Relaxed structures from a DFT study of Cu on Ga's site next to Si on Ga's site in GaAs (F-43m)

They can include metastable forms and reference structures, such as a clean host or a free molecule. Learned potentials proposed many of the starting structures, and made any amorphous part.

A periodic cell (As128CuGa126Si, charge -1), relaxed in DD-r2SCAN (8.6% exact exchange):
256
Lattice="-11.3151 11.3151 11.3151 11.3151 -11.3151 11.3151 11.3151 11.3151 -11.3151" pbc="T T T"
As 7.07 7.071 -7.067
As 9.903 9.904 -7.078
Ga 8.49 8.491 -5.663
Ga 14.14 8.488 -5.656
Ga 8.487 14.141 -5.656
Ga 5.661 5.662 -5.63
As 9.902 7.067 -4.256
As 7.066 9.903 -4.256
As 12.725 4.241 -4.242
As 7.066 4.262 -4.2
As 4.261 7.067 -4.2
As 12.718 9.903 -4.233
As 9.902 12.719 -4.233
Ga 11.301 2.834 -2.82
Ga 16.972 2.827 -2.829
Ga 5.603 2.862 -2.789
Ga 2.861 5.604 -2.789
Ga 8.482 5.709 -2.79
Ga 14.146 5.653 -2.835
Ga 5.708 8.483 -2.79
Ga 11.309 8.461 -2.834
Ga 2.833 11.302 -2.82
Ga 8.46 11.31 -2.834
Ga 5.651 14.147 -2.835
As 1.418 1.42 -1.411
As 7.065 1.435 -1.41
As 12.723 1.415 -1.413
As 18.387 1.414 -1.415
As 9.875 4.232 -1.409
As 15.556 4.243 -1.413
As 4.312 4.313 -1.358
As 1.434 7.067 -1.41
As 12.732 7.069 -1.416
As 4.231 9.876 -1.409
As 9.875 9.877 -1.381
As 1.413 12.724 -1.413
As 7.068 12.734 -1.416
As 4.241 15.557 -1.413
As 1.412 18.388 -1.415
As 7.061 7.063 -1.321
Ga 5.655 0.021 0.002
Ga 11.314 -0.005 0.008
Ga 16.967 0.003 -0.001
Ga 14.128 2.837 0
Ga 2.872 2.873 -0.049
Ga 0.02 5.656 0.002
Cu 5.676 5.676 0.007
Ga 11.289 5.657 -0.032
Si 8.465 8.467 -0.049
Ga -0.006 11.316 0.008
Ga 5.656 11.29 -0.032
Ga 2.836 14.129 0
Ga 0.002 16.968 -0.001
Ga 8.45 2.847 0.059
Ga 2.845 8.451 0.059
As 1.416 -1.408 1.413
As 7.068 -1.408 1.416
As 18.384 -1.413 1.414
As -1.41 1.418 1.413
As 4.244 1.436 1.411
As 9.904 1.404 1.414
As 15.549 1.42 1.414
As 1.435 4.246 1.411
As 7.01 4.283 1.355
As 12.704 4.258 1.413
As 4.282 7.011 1.355
As -1.409 7.069 1.416
As 9.838 7.1 1.373
As 15.558 7.069 1.413
As 7.099 9.84 1.373
As 1.403 9.905 1.415
As 4.256 12.705 1.413
As 1.419 15.55 1.414
As 7.068 15.559 1.413
As -1.414 18.385 1.414
Ga 5.656 -2.823 2.831
Ga 11.323 -2.833 2.84
Ga 16.974 -2.829 2.833
Ga 2.84 0.017 2.816
Ga 8.489 0.001 2.836
Ga 14.143 -0.003 2.833
Ga 19.804 0.005 2.822
Ga 0.016 2.841 2.816
Ga 11.303 2.823 2.831
Ga 16.97 2.834 2.824
Ga 5.703 2.853 2.8
Ga 8.414 5.598 2.795
Ga -2.824 5.657 2.831
Ga 2.852 5.705 2.8
Ga 14.134 5.658 2.823
Ga 5.596 8.416 2.795
Ga -0.001 8.49 2.836
Ga 11.292 8.501 2.809
Ga -2.834 11.325 2.84
Ga 2.822 11.305 2.831
Ga 8.499 11.293 2.809
Ga -0.004 14.144 2.833
Ga 5.656 14.135 2.823
Ga -2.83 16.976 2.833
Ga 2.833 16.971 2.824
Ga 0.004 19.805 2.822
As 7.071 -4.242 4.243
As 4.237 -1.409 4.246
As 9.903 -1.419 4.248
As 15.557 -1.418 4.248
As 1.416 1.418 4.241
As 7.068 1.409 4.247
As 12.728 1.414 4.244
As 18.386 1.419 4.237
As -1.411 4.238 4.246
As 4.243 4.244 4.219
As 15.551 4.245 4.24
As 9.9 4.258 4.232
As -4.243 7.072 4.243
As 1.407 7.069 4.247
As 7.063 7.064 4.229
As 12.706 7.072 4.224
As -1.421 9.904 4.248
As 4.257 9.902 4.232
As 9.894 9.895 4.248
As 1.413 12.73 4.244
As 7.07 12.707 4.224
As -1.419 15.558 4.248
As 4.244 15.552 4.24
As 1.418 18.387 4.237
As 12.739 -4.244 4.258
As -4.245 12.74 4.258
Ga 2.839 2.841 5.641
Ga 8.486 2.829 5.645
Ga 5.647 5.648 5.642
Ga 2.828 8.487 5.645
Ga 8.468 8.469 5.648
Ga 14.128 8.487 5.645
Ga 8.485 14.129 5.645
Ga 11.317 -5.664 5.662
Ga 8.491 -2.833 5.663
Ga 14.167 -2.841 5.687
Ga 0.002 0.004 5.65
Ga 5.662 -0.002 5.66
Ga 11.319 -0.006 5.662
Ga 16.972 0.006 5.65
Ga 14.141 2.827 5.659
Ga -0.003 5.664 5.66
Ga 11.308 5.652 5.656
Ga -2.835 8.492 5.663
Ga -0.007 11.32 5.663
Ga 5.651 11.31 5.656
Ga 11.313 11.314 5.659
Ga 2.825 14.143 5.659
Ga -2.842 14.168 5.687
Ga 0.005 16.973 5.65
Ga 5.659 16.969 5.654
As 12.728 -7.068 7.072
As 4.244 -4.244 7.07
As 9.905 -4.245 7.076
As 7.073 -1.419 7.076
As 12.731 -1.421 7.078
As 4.24 1.415 7.068
As 9.901 1.417 7.069
As 15.554 1.411 7.073
As -4.245 4.245 7.07
As 1.414 4.241 7.068
As 7.069 4.241 7.066
As 12.729 4.244 7.072
As -1.42 7.074 7.076
As 4.24 7.07 7.066
As 9.895 7.07 7.069
As 15.549 7.074 7.065
As -4.247 9.906 7.076
As 1.415 9.903 7.069
As 7.068 9.896 7.069
As 12.725 9.898 7.071
As -7.07 12.729 7.072
As -1.422 12.733 7.078
As 4.243 12.73 7.072
As 9.897 12.727 7.071
As 7.073 15.55 7.065
Ga 8.493 -5.666 8.485
Ga 5.662 -2.834 8.488
Ga 11.329 -2.844 8.503
Ga 2.831 0.001 8.485
Ga 8.49 -0.002 8.487
Ga 0 2.832 8.484
Ga 5.657 2.827 8.482
Ga 11.316 2.826 8.487
Ga -2.835 5.663 8.488
Ga 2.826 5.658 8.482
Ga 8.481 5.652 8.482
Ga 14.141 5.658 8.486
Ga -5.667 8.494 8.484
Ga -0.003 8.491 8.487
Ga 5.651 8.482 8.482
Ga 11.308 8.484 8.484
Ga -2.845 11.331 8.503
Ga 2.824 11.317 8.487
Ga 8.483 11.31 8.484
As 9.907 -7.072 9.901
As 7.076 -4.248 9.901
As 4.245 -1.414 9.9
As 9.903 -1.417 9.901
As 1.405 1.406 9.9
As 7.072 1.414 9.9
As -1.416 4.246 9.9
As 4.238 4.239 9.899
As 9.899 4.242 9.9
As -4.249 7.077 9.901
As 1.413 7.073 9.9
As 7.067 7.068 9.899
As -7.074 9.909 9.901
As -1.418 9.904 9.901
As 4.241 9.9 9.9
As 9.898 9.899 9.901
Ga 8.492 -8.485 11.312
Ga 5.66 -5.659 11.313
Ga 2.833 -2.831 11.311
Ga 8.492 -2.831 11.32
Ga 0.001 0.003 11.337
Ga 5.66 0.001 11.318
Ga -2.832 2.834 11.311
Ga 2.824 2.826 11.318
Ga 8.482 2.831 11.317
Ga -5.66 5.661 11.313
Ga 0 5.661 11.318
Ga 5.653 5.654 11.316
Ga -8.487 8.493 11.311
Ga -2.832 8.493 11.32
Ga 2.83 8.483 11.317
Ga 8.483 8.484 11.313
As 7.074 -7.071 12.728
As 1.42 -1.416 12.73
As 7.074 -1.412 12.733
As -1.417 1.421 12.73
As 4.244 1.416 12.732
As 9.894 1.419 12.732
As 1.415 4.245 12.732
As 7.068 4.245 12.733
As -7.072 7.075 12.728
As -1.413 7.075 12.733
As 4.244 7.07 12.733
As 1.418 9.895 12.732
Ga 5.658 -2.83 14.142
Ga 2.832 0.003 14.149
Ga 0.002 2.833 14.149
Ga -2.831 5.659 14.142
Ga 5.655 2.834 14.155
Ga 2.833 5.656 14.155
As 4.243 -1.418 15.556
As 1.413 1.414 15.559
As -1.419 4.244 15.556
As 4.246 4.247 15.573
Ga 5.653 -5.655 16.969
Ga 5.65 0.003 16.977
Ga 2.826 2.827 16.983
Ga 2.824 0.008 19.799
Ga 0.007 2.825 19.799
Ga 0.004 0.006 22.622

A periodic cell (As128CuGa126Si, net moment 1 μB), relaxed in r2SCAN:
256
Lattice="-11.3357 11.3357 11.3357 11.3357 -11.3357 11.3357 11.3357 11.3357 -11.3357" pbc="T T T"
As 9.922 9.923 -7.094
Ga 5.672 5.673 -5.657
Ga 8.506 8.507 -5.683
Ga 14.164 8.501 -5.664
Ga 8.5 14.165 -5.664
As 9.922 7.084 -4.27
As 7.084 9.922 -4.27
As 7.079 4.271 -4.219
As 4.271 7.079 -4.219
As 12.74 9.919 -4.239
As 9.919 12.741 -4.239
Ga 11.325 2.837 -2.832
Ga 17.005 2.832 -2.834
Ga 5.616 2.864 -2.817
Ga 2.865 5.617 -2.816
Ga 8.502 5.717 -2.816
Ga 14.173 5.661 -2.841
Ga 5.716 8.502 -2.816
Ga 11.331 8.475 -2.839
Ga 2.837 11.325 -2.832
Ga 8.475 11.332 -2.839
Ga 5.661 14.174 -2.841
As 1.42 1.42 -1.416
As 7.066 1.438 -1.418
As 12.745 1.421 -1.417
As 18.421 1.419 -1.415
As 15.586 4.25 -1.417
As 4.314 4.312 -1.363
As 9.894 4.251 -1.419
As 1.439 7.066 -1.418
As 12.757 7.081 -1.42
As 4.251 9.894 -1.418
As 9.894 9.895 -1.384
As 1.42 12.745 -1.417
As 7.081 12.758 -1.42
As 4.249 15.586 -1.417
As 1.418 18.421 -1.415
As 7.081 7.081 -1.329
Ga 0.004 0.005 -0.005
Ga 5.662 0.016 0.004
Ga 11.319 0.012 0
Ga 16.999 0.006 0.001
Ga 14.156 2.844 -0.001
Ga 2.868 2.868 -0.046
Ga 8.442 2.876 0.02
Ga 0.015 5.662 0.004
Cu 5.681 5.684 -0.01
Ga 11.315 5.671 -0.031
Ga 2.876 8.443 0.022
Si 8.487 8.488 -0.043
Ga 0.011 11.32 0.001
Ga 5.67 11.316 -0.03
Ga 2.843 14.157 -0.001
Ga 0.005 17 0.001
As 1.42 -1.412 1.415
As 7.079 -1.412 1.418
As 12.743 -1.409 1.417
As 18.418 -1.414 1.415
As -1.413 1.42 1.415
As 4.245 1.433 1.415
As 9.894 1.435 1.414
As 15.577 1.425 1.417
As 1.434 4.246 1.415
As 7.003 4.311 1.402
As 12.729 4.267 1.414
As 4.311 7.005 1.404
As -1.412 7.079 1.418
As 9.864 7.119 1.378
As 15.587 7.081 1.416
As 1.435 9.895 1.414
As 7.118 9.864 1.378
As -1.41 12.744 1.417
As 4.266 12.73 1.414
As 1.424 15.578 1.417
As 7.081 15.588 1.416
As -1.414 18.419 1.415
Ga 5.665 -2.83 2.838
Ga 11.339 -2.834 2.84
Ga 17.004 -2.832 2.832
Ga 2.839 0.011 2.828
Ga 8.496 0.004 2.836
Ga 14.165 0.002 2.834
Ga 19.839 0.006 2.827
Ga 0.011 2.84 2.827
Ga 5.679 2.849 2.825
Ga 11.321 2.837 2.831
Ga 17.001 2.839 2.83
Ga 8.44 5.644 2.819
Ga -2.83 5.666 2.838
Ga 2.848 5.682 2.826
Ga 14.162 5.669 2.829
Ga 5.641 8.443 2.821
Ga 0.004 8.496 2.836
Ga 11.32 8.522 2.822
Ga -2.834 11.34 2.84
Ga 2.836 11.322 2.831
Ga 8.522 11.321 2.822
Ga 0.001 14.166 2.834
Ga 5.668 14.163 2.829
Ga -2.832 17.005 2.832
Ga 2.839 17.002 2.83
Ga 0.005 19.84 2.827
As 12.746 1.42 4.248
As 18.42 1.422 4.245
As 9.915 4.268 4.241
As 15.581 4.253 4.249
As 12.732 7.085 4.233
As 4.267 9.917 4.242
As 1.419 12.747 4.248
As 7.084 12.733 4.233
As 4.252 15.581 4.249
As 1.421 18.421 4.245
As 7.085 -4.25 4.252
As 12.761 -4.25 4.26
As 4.244 -1.414 4.255
As 9.918 -1.416 4.252
As 15.584 -1.418 4.251
As 1.417 1.417 4.253
As 7.08 1.415 4.256
As -1.414 4.245 4.255
As 4.243 4.244 4.256
As -4.251 7.085 4.252
As 1.414 7.08 4.257
As 7.084 7.085 4.265
As -1.417 9.918 4.252
As 9.916 9.916 4.261
As -4.25 12.761 4.26
As -1.419 15.584 4.251
Ga 8.505 -2.836 5.671
Ga 14.189 -2.842 5.687
Ga -0.001 0 5.664
Ga 5.666 -0.002 5.672
Ga 11.336 -0.002 5.668
Ga 17 0.007 5.657
Ga 2.833 2.834 5.671
Ga 8.498 2.839 5.66
Ga 14.165 2.834 5.666
Ga -0.003 5.667 5.673
Ga 5.658 5.659 5.669
Ga 11.329 5.67 5.668
Ga -2.836 8.505 5.671
Ga 2.838 8.499 5.66
Ga 8.496 8.497 5.679
Ga 14.157 8.503 5.657
Ga -0.003 11.337 5.668
Ga 5.669 11.331 5.669
Ga -2.843 14.189 5.687
Ga 2.834 14.166 5.666
Ga 8.503 14.157 5.657
Ga 0.007 17.001 5.656
As 4.252 -4.252 7.083
As 9.924 -4.253 7.087
As 7.086 -1.42 7.088
As 12.755 -1.423 7.087
As 4.247 1.413 7.09
As 9.92 1.42 7.082
As 15.583 1.414 7.083
As 1.413 4.248 7.09
As 7.083 4.248 7.088
As -4.253 4.253 7.083
As 12.751 4.252 7.084
As -1.42 7.087 7.088
As 4.248 7.084 7.088
As 9.918 7.083 7.091
As 15.578 7.087 7.078
As -4.254 9.924 7.087
As 1.419 9.92 7.082
As 7.083 9.919 7.091
As 12.751 9.917 7.085
As -1.424 12.756 7.087
As 4.251 12.752 7.085
As 9.916 12.751 7.085
As 1.413 15.584 7.083
As 7.086 15.579 7.078
Ga 8.507 -5.675 8.499
Ga 5.671 -2.839 8.503
Ga 11.35 -2.847 8.511
Ga 2.834 -0.004 8.506
Ga 8.506 -0.002 8.501
Ga -0.005 2.834 8.506
Ga 5.667 2.83 8.504
Ga 11.337 2.831 8.502
Ga -2.839 5.672 8.503
Ga 2.829 5.668 8.504
Ga 8.499 5.664 8.505
Ga 14.167 5.67 8.501
Ga -5.676 8.508 8.499
Ga -0.003 8.506 8.501
Ga 5.663 8.5 8.505
Ga 11.335 8.502 8.505
Ga 2.831 11.337 8.502
Ga 8.502 11.335 8.505
Ga -2.848 11.35 8.511
As 9.925 -7.085 9.919
As 7.089 -4.255 9.918
As 4.254 -1.419 9.92
As 9.925 -1.424 9.918
As 1.407 1.407 9.92
As 7.087 1.413 9.921
As 4.245 4.246 9.92
As 9.921 4.248 9.921
As -1.42 4.254 9.92
As -4.256 7.089 9.918
As 1.413 7.088 9.921
As 7.081 7.082 9.921
As -7.086 9.926 9.918
As -1.424 9.925 9.918
As 4.247 9.921 9.921
As 9.918 9.918 9.921
Ga 8.507 -8.499 11.334
Ga 5.671 -5.669 11.334
Ga 2.84 -2.837 11.334
Ga 8.506 -2.838 11.339
Ga 5.671 -0.002 11.339
Ga -2.838 2.84 11.334
Ga 2.828 2.829 11.34
Ga 8.505 2.829 11.337
Ga -5.67 5.671 11.334
Ga -0.002 5.671 11.339
Ga 5.664 5.664 11.337
Ga -8.5 8.508 11.334
Ga -2.838 8.507 11.339
Ga 2.828 8.506 11.337
Ga 8.5 8.501 11.335
Ga 0.002 0.003 11.361
As 7.087 -7.083 12.752
As 1.425 -1.418 12.753
As 7.088 -1.417 12.756
As -1.419 1.425 12.753
As 4.253 1.417 12.754
As 7.086 4.248 12.753
As 1.417 4.253 12.754
As -7.084 7.088 12.752
As -1.418 7.088 12.756
As 4.248 7.087 12.753
Ga 5.669 -2.836 14.168
Ga 2.839 0.003 14.174
Ga 0.002 2.839 14.174
Ga 5.668 2.837 14.175
Ga -2.836 5.67 14.169
Ga 2.837 5.668 14.175
As 4.251 -1.421 15.584
As 1.415 1.416 15.584
As -1.421 4.252 15.584
As 4.253 4.254 15.593
As 7.084 7.085 15.584
Ga 5.664 -5.665 17.001
Ga 0.002 0.003 17.008
Ga 5.664 0.001 17.003
Ga 2.831 2.832 17.004
Ga -5.666 5.664 17.001
Ga 0.002 5.664 17.004
As 4.249 1.416 18.414
As 1.416 4.25 18.415
Ga 2.831 0.006 19.835
Ga 0.006 2.831 19.835

A periodic cell (As128CuGa126Si, charge -1), relaxed in r2SCAN:
256
Lattice="-11.3357 11.3357 11.3357 11.3357 -11.3357 11.3357 11.3357 11.3357 -11.3357" pbc="T T T"
As 7.083 7.084 -7.079
As 9.921 9.922 -7.091
Ga 8.506 8.507 -5.674
Ga 14.165 8.503 -5.666
Ga 8.502 14.167 -5.666
Ga 5.671 5.673 -5.64
As 9.92 7.08 -4.264
As 7.079 9.921 -4.264
As 12.748 4.249 -4.25
As 7.079 4.27 -4.208
As 4.269 7.08 -4.208
As 12.741 9.921 -4.24
As 9.92 12.742 -4.24
Ga 11.322 2.84 -2.825
Ga 17.003 2.833 -2.834
Ga 5.613 2.868 -2.794
Ga 2.867 5.614 -2.794
Ga 8.497 5.719 -2.795
Ga 14.171 5.663 -2.84
Ga 5.718 8.498 -2.795
Ga 11.33 8.477 -2.84
Ga 2.838 11.323 -2.825
Ga 8.476 11.331 -2.84
Ga 5.662 14.172 -2.84
As 1.422 1.423 -1.414
As 7.078 1.438 -1.412
As 12.746 1.417 -1.416
As 18.42 1.416 -1.417
As 9.892 4.24 -1.412
As 4.323 4.324 -1.357
As 15.585 4.25 -1.416
As 1.437 7.079 -1.412
As 12.756 7.082 -1.419
As 4.238 9.893 -1.412
As 9.893 9.894 -1.384
As 1.416 12.747 -1.416
As 7.081 12.757 -1.419
As 4.249 15.586 -1.416
As 1.415 18.421 -1.417
As 7.069 7.07 -1.321
Ga 5.666 0.021 0.002
Ga 11.335 -0.004 0.008
Ga 16.998 0.003 -0.001
Ga 14.153 2.842 0
Ga 2.877 2.879 -0.049
Ga 0.02 5.667 0.002
Cu 5.686 5.686 0.007
Ga 11.309 5.668 -0.032
Si 8.479 8.481 -0.049
Ga -0.006 11.336 0.008
Ga 5.666 11.31 -0.032
Ga 2.841 14.154 0
Ga 0.002 16.999 -0.001
Ga 8.465 2.852 0.059
Ga 2.851 8.466 0.059
As 1.419 -1.411 1.415
As 7.081 -1.41 1.419
As 18.418 -1.415 1.416
As -1.412 1.42 1.415
As 4.252 1.439 1.414
As 9.921 1.408 1.417
As 15.577 1.423 1.417
As 1.438 4.253 1.414
As 7.019 4.294 1.354
As 12.727 4.265 1.415
As 4.293 7.02 1.354
As -1.412 7.082 1.419
As 9.856 7.112 1.376
As 15.586 7.082 1.415
As 1.406 9.922 1.417
As 7.111 9.857 1.376
As 4.264 12.728 1.415
As 1.422 15.578 1.417
As 7.081 15.587 1.415
As -1.416 18.419 1.416
Ga 5.666 -2.828 2.836
Ga 11.344 -2.838 2.845
Ga 17.005 -2.834 2.838
Ga 2.845 0.017 2.821
Ga 8.504 0.001 2.841
Ga 14.169 -0.003 2.838
Ga 19.84 0.005 2.827
Ga 0.016 2.846 2.821
Ga 11.324 2.828 2.836
Ga 17.001 2.839 2.829
Ga 5.713 2.859 2.805
Ga 8.429 5.608 2.799
Ga -2.829 5.667 2.836
Ga 2.858 5.715 2.805
Ga 14.16 5.668 2.828
Ga 5.606 8.43 2.8
Ga -0.001 8.505 2.841
Ga 11.313 8.516 2.814
Ga -2.839 11.345 2.845
Ga 2.827 11.325 2.837
Ga 8.515 11.314 2.814
Ga -0.004 14.17 2.838
Ga 5.667 14.161 2.828
Ga -2.835 17.007 2.838
Ga 2.838 17.002 2.829
Ga 0.004 19.841 2.827
As 1.419 1.42 4.248
As 18.42 1.422 4.245
As 4.25 4.252 4.227
As 9.918 4.265 4.239
As 15.58 4.253 4.248
As 7.075 7.077 4.236
As 12.729 7.084 4.231
As 4.264 9.919 4.24
As 7.083 12.73 4.231
As 4.252 15.581 4.248
As 1.421 18.421 4.245
As 12.763 -4.252 4.266
As 7.084 -4.25 4.251
As 4.245 -1.412 4.254
As 9.921 -1.422 4.256
As 15.585 -1.42 4.256
As 7.081 1.412 4.254
As 12.752 1.416 4.252
As -1.413 4.246 4.254
As -4.251 7.085 4.251
As 1.411 7.082 4.254
As -1.423 9.922 4.256
As 9.912 9.913 4.256
As -4.253 12.764 4.266
As 1.415 12.753 4.252
As -1.422 15.587 4.256
Ga 8.506 -2.839 5.674
Ga 14.193 -2.846 5.697
Ga 0.002 0.004 5.661
Ga 5.673 -0.002 5.67
Ga 11.339 -0.006 5.673
Ga 17.003 0.006 5.661
Ga 2.845 2.846 5.652
Ga 8.502 2.834 5.655
Ga 14.167 2.832 5.669
Ga -0.003 5.674 5.67
Ga 5.658 5.659 5.652
Ga 11.329 5.662 5.666
Ga -2.84 8.507 5.674
Ga 2.833 8.503 5.656
Ga 8.483 8.484 5.659
Ga 14.154 8.502 5.655
Ga -0.007 11.341 5.673
Ga 5.661 11.33 5.666
Ga 11.334 11.335 5.669
Ga -2.847 14.194 5.697
Ga 2.831 14.169 5.669
Ga 8.501 14.155 5.655
Ga 0.005 17.004 5.661
Ga 5.669 17 5.664
As 12.752 -7.081 7.085
As 4.252 -4.252 7.083
As 9.923 -4.253 7.089
As 7.086 -1.421 7.089
As 12.755 -1.423 7.091
As 4.248 1.418 7.081
As 9.92 1.419 7.082
As 15.583 1.414 7.086
As 1.417 4.249 7.081
As 7.082 4.249 7.078
As -4.253 4.253 7.083
As 12.752 4.252 7.085
As -1.423 7.087 7.089
As 4.248 7.083 7.078
As 9.913 7.082 7.082
As 15.577 7.087 7.078
As -4.254 9.924 7.089
As 1.418 9.921 7.082
As 7.081 9.914 7.082
As 12.749 9.916 7.084
As 9.915 12.75 7.084
As -7.083 12.753 7.085
As -1.424 12.756 7.091
As 4.251 12.753 7.085
As 7.086 15.578 7.078
Ga 8.508 -5.677 8.5
Ga 5.673 -2.839 8.504
Ga 11.35 -2.849 8.518
Ga 2.836 0.001 8.5
Ga 8.506 -0.002 8.502
Ga 0 2.838 8.5
Ga 5.667 2.832 8.497
Ga 11.337 2.831 8.503
Ga -2.84 5.674 8.504
Ga 2.831 5.669 8.497
Ga 8.496 5.663 8.498
Ga 14.167 5.668 8.501
Ga -5.678 8.509 8.5
Ga -0.003 8.507 8.502
Ga 5.662 8.497 8.498
Ga 11.329 8.5 8.499
Ga 2.83 11.338 8.503
Ga 8.498 11.33 8.499
Ga -2.85 11.351 8.518
As 9.926 -7.085 9.92
As 7.089 -4.255 9.919
As 4.253 -1.417 9.918
As 9.921 -1.419 9.919
As 1.408 1.409 9.918
As 7.084 1.417 9.918
As 4.246 4.247 9.917
As 9.917 4.25 9.918
As -1.418 4.254 9.918
As -4.257 7.09 9.919
As 1.416 7.086 9.918
As 7.08 7.081 9.917
As -7.087 9.927 9.919
As -1.42 9.923 9.919
As 4.248 9.918 9.918
As 9.916 9.917 9.919
Ga 8.507 -8.501 11.332
Ga 5.67 -5.669 11.334
Ga 2.838 -2.836 11.332
Ga 8.507 -2.836 11.34
Ga 5.67 0.001 11.338
Ga -2.837 2.839 11.332
Ga 2.83 2.831 11.338
Ga 8.497 2.837 11.338
Ga -5.671 5.671 11.334
Ga 0 5.671 11.338
Ga 5.663 5.664 11.337
Ga -8.502 8.509 11.332
Ga -2.837 8.509 11.34
Ga 2.835 8.498 11.338
Ga 8.498 8.5 11.334
Ga 0.001 0.002 11.357
As 7.087 -7.084 12.751
As 1.423 -1.418 12.753
As 7.086 -1.415 12.756
As -1.419 1.424 12.753
As 4.252 1.419 12.756
As 9.912 1.422 12.755
As 1.418 4.253 12.756
As 7.081 4.253 12.756
As -7.085 7.088 12.751
As -1.416 7.088 12.756
As 4.251 7.083 12.756
As 1.421 9.913 12.755
Ga 5.668 -2.835 14.168
Ga 2.837 0.003 14.175
Ga 0.002 2.838 14.174
Ga 5.665 2.839 14.181
Ga -2.836 5.669 14.168
Ga 2.838 5.667 14.181
As 4.251 -1.42 15.584
As 1.415 1.417 15.587
As -1.422 4.252 15.584
As 4.253 4.254 15.601
Ga 5.663 -5.665 17
Ga 5.66 0.003 17.008
Ga 2.831 2.832 17.014
Ga 0.002 5.661 17.008
Ga 2.829 0.008 19.835
Ga 0.007 2.831 19.835
Ga 0.005 0.006 22.663
